Calculations on Mn4AsCl5 [Cmmm, orthorhombic] with r2SCAN+U yield a volume of 22.0 Å³/atom. Calculations on rubidium chromium fluoride (Rb3Cr4F12) [P1, triclinic] with r2SCAN+U yield a volume of 14.8 Å³/atom.